Simulation summary

r²SCAN+rVV10 predicts that ErOI in P4/nmm, tetragonal (temperature: 300) has a lattice thermal conductivity along the most conductive direction at 300 K (dispersion-corrected r2SCAN) of 9.1 W/mK, a κ_L (avg., isotopically pure, 300 K, r2SCAN-BTE) of 6.28 W/mK, a 4-phonon to total scattering rate ratio for heat-carrying modes (phonon BTE, r2SCAN, 300 K) of 11.0 %, a thermal-conductivity-weighted median phonon mean free path at 300 K from r2SCAN BTE calculations of 15.4 nm, a phononic thermal conductivity κ_ph parallel to the crystallographic a axis at 300 K from the BTE at the r2SCAN level of 9.06 W/mK and a κ_lat,b (300 K, BTE, r2SCAN) of 9.06 W/mK.